Calculated properties

crystal  system  method  remark  energy of the transition state relative to the gas-phase reactant [eV]
H abstraction from CH3CH(CH3)OH* to give CH3CH(CH2)OH* and H* on Mo(110) bearing 1.7 PhEt per nm²  1.75 nm² cell, PhEt: ethylbenzene  r²SCAN+rVV10//rev-vdW-DF2  the same calculation in rev-vdW-DF2 missed its lab check on clean surfaces' barriers; the search may have missed a lower arrangement of the layer; any barrier to entering the layer is left out  -0.16